Computed values

Crystal	System	Functional	Remark	Result
W(110) (clean surface)	reaction Mo(PhEt)2 → C16H19Mo* + H* (by C-H scission; Mo(PhEt)2 = bis(ethylbenzene)molybdenum) at a full inhibitor layer of aniline (bound by aniline → C6H6N* + ½ H2; 2.7 per nm²), less one molecule per cell,, 1.48 nm² cell	r²SCAN+rVV10	not checked against measurements; a structure isn't fully relaxed	apparent activation energy relative to the separated reactants -0.81 eV; shift of the transition-state energy by the inhibitor, inhibited less uninhibited surface, each at its best site 3.09 eV; ΔE_r for forming the adsorbed products from the non-interacting reactants -1.83 eV
HfO2(-111) (monoclinic, hydroxylated, terminal OH 2.3/nm², bridging OH 2.3/nm²)	reaction O-H* + MoO2Cl2 → O-MoO2Cl* + HCl at a full inhibitor layer of (dimethylamino)trimethylsilane (bound by SiMe3(NMe2) + H* → SiC3H9* + C2H7N; 3.1 per nm²), 1.31 nm² cell	r²SCAN+rVV10	not checked against measurements; from a constrained structure, not a true saddle; the products lie above the transition state	apparent activation energy relative to the separated reactants 0.77 eV; shift of the transition-state energy by the inhibitor, inhibited less uninhibited surface, each at its best site 2.77 eV
wurtzite CoO(0001) with 5.7 bridging OH per nm² (a model of cobalt's native oxide)	reaction Ru(tmm)(CO)3 → C7H5O3Ru* + H* (by C-H scission, and then H2O leaves to the gas; Ru(tmm)(CO)3 = tricarbonyl(trimethylenemethane)ruthenium) at a full inhibitor layer of aniline (bound by aniline + OH* → C6H6N* + H2O; 3.6 per nm²), less one molecule per cell,, 1.40 nm² cell	optB88-vdW//r²SCAN+rVV10	not checked against measurements; an unconfirmed saddle; this method nearly closes the oxide's gap	apparent activation energy relative to the separated reactants 0.35 eV; reaction barrier from the adsorbed state 1.15 eV; shift of the transition-state energy by the inhibitor, inhibited less uninhibited surface, each at its best site 0.15 eV
amorphous SiO2 with 4.1×10¹⁴ OH/cm²	reaction O-H* + Co(iPr-amd)2 → O-Co(iPr-amd)* + HiPr-amd (Co(iPr-amd)2 = bis(N,N'-diisopropylacetamidinato)cobalt) at a full inhibitor layer of (dimethylamino)trimethylsilane (bound by SiMe3(NMe2) + H* → SiC3H9* + C2H7N; 2.8 per nm²), 1.45 nm² cell	optB88-vdW//r²SCAN+rVV10	not checked against measurements; a higher saddle may lie on the way; from a constrained structure, not a true saddle; one patch of a glass that a learned potential made; the slab has a lower form; the true top may be higher	apparent activation energy relative to the separated reactants 1.41 eV; reaction barrier from the adsorbed state 2.58 eV; shift of the transition-state energy by the inhibitor, inhibited less uninhibited surface, each at its best site 2.65 eV
Mo(110) (clean surface)	reaction MoF6 → MoF6* (between the inhibitors) at a full inhibitor layer of trimethoxy(propyl)silane (bound by Si(nPr)(OMe)3 → SiC5H13O2* + CH2O* + ½ H2; 2.0 per nm²), 1.54 nm² cell	r²SCAN+rVV10	not checked against measurements; the top may be a constrained point on the way into the layer	apparent activation energy relative to the separated reactants -1.88 eV
bare Ru(0001)	reaction Ru(tmm)(CO)3 → C7H5O3Ru* + H* (by C-H scission; Ru(tmm)(CO)3 = tricarbonyl(trimethylenemethane)ruthenium) at a full inhibitor layer of imidazole (bound by imidazole → C3H3N2* + ½ H2; 4.4 per nm²), 1.57 nm² cell	r²SCAN+rVV10	not checked against measurements; the inhibitors move aside, over an unknown barrier; the top may be a constrained point on the way into the layer	apparent activation energy relative to the separated reactants 0.56 eV; shift of the transition-state energy by the inhibitor, inhibited less uninhibited surface, each at its best site 4.19 eV
amorphous Al2O3 with 7.2×10¹⁴ OH/cm²	reaction O-[C6H12BO2]* + MoO2Cl2 → O-MoOCl2(O[C6H12BO2])* at a full inhibitor layer of pinacolborane (bound by HBpin + H* → BC6H12O2* + H2; 2.7 per nm²), less one molecule per cell,, 1.11 nm² cell	ωB97M-V//r²SCAN+rVV10	not checked against measurements; one patch of a glass that a learned potential made; the slab has a lower form	apparent activation energy relative to the separated reactants 0.73 eV; reaction barrier from the adsorbed state 2.31 eV; ΔE_r for forming the adsorbed products from the non-interacting reactants -0.30 eV
Cu(111) (clean surface)	reaction HfCp2Me2 → HfC11H13* + CH3* (HfCp2Me2 = bis(cyclopentadienyl)dimethylhafnium) at a full inhibitor layer of acetylacetone (enol) (bound by Hacac → C5H7O2* + ½ H2; 2.7 per nm²), less one molecule per cell,, 1.48 nm² cell	r²SCAN+rVV10	not checked against measurements; a lower path may exist; from a constrained structure, not a true saddle; the inhibitors move aside, over an unknown barrier	apparent activation energy relative to the separated reactants -0.05 eV; reaction barrier from the adsorbed state 0.98 eV; shift of the transition-state energy by the inhibitor, inhibited less uninhibited surface, each at its best site 0.28 eV
amorphous WO3, OH coverage 4.1 nm⁻² (native WOx model)	reaction O-[C5H13O2Si]* + MoO2Cl2 → O-MoOCl2(O[C5H13O2Si])* at a full inhibitor layer of trimethoxy(propyl)silane (bound by Si(nPr)(OMe)3 + H* → SiC5H13O2* + CH4O; 2.0 per nm²), less one molecule per cell,, 1.46 nm² cell	HSE06-D3(BJ)//r²SCAN+rVV10	not checked against measurements; from a constrained structure, not a true saddle; one patch of a glass that a learned potential made	apparent activation energy relative to the separated reactants 0.92 eV; reaction barrier from the adsorbed state 1.81 eV
amorphous MoO3 with 4.1 OH per nm² (a model of molybdenum's native oxide)	reaction MoCl5 → MoCl4* + Cl* at a full inhibitor layer of butylphosphonic acid (bound by BuPO3H2 + OH* → PC4H10O3* + H2O; 3.4 per nm²), 1.46 nm² cell	rev-vdW-DF2//r²SCAN+rVV10	not checked against measurements; a lower path may exist; a structure isn't fully relaxed; from a constrained structure, not a true saddle; may be too low, as electrons probably enter the slab's coarsely sampled conduction band; one patch of a glass that a learned potential made	apparent activation energy relative to the separated reactants -0.24 eV; reaction barrier from the adsorbed state 0.75 eV; shift of the transition-state energy by the inhibitor, inhibited less uninhibited surface, each at its best site 0.51 eV
amorphous Si3N4 with 4.3 NH2 and 4.3 NH per nm²	reaction [C8H17O3P]H* + HfCp(NMe2)3 → [C8H17O3P]Hf(C5H5)(NMe2)2* + HNMe2 (HfCp(NMe2)3 = (cyclopentadienyl)tris(dimethylamido)hafnium) at a full inhibitor layer of octylphosphonic acid (bound by OctPO3H2 + NH2* → PC8H18O3* + NH3; 4.3 per nm²), 1.16 nm² cell	ωB97M-V//r²SCAN+rVV10	not checked against measurements; from a constrained structure, not a true saddle; its edge-sharing tetrahedra may be unusually reactive; one patch of a glass that a learned potential made; the slab has a lower form	apparent activation energy relative to the separated reactants 4.49 eV; reaction barrier from the adsorbed state 5.20 eV
pristine (100) surface of TiN	reaction [C3H4F3S]* + Ru(EtCp)2 → EtCp* + [C3H4F3S]Ru(EtCp) (Ru(EtCp)2 = bis(ethylcyclopentadienyl)ruthenium) at a full inhibitor layer of CF3C2H4SH (bound by CF3C2H4SH → C3H4SF3* + ½ H2; 5.6 per nm²), 1.78 nm² cell	r²SCAN+rVV10	not checked against measurements; from a constrained structure, not a true saddle	apparent activation energy relative to the separated reactants 11.65 eV; reaction barrier from the adsorbed state 12.34 eV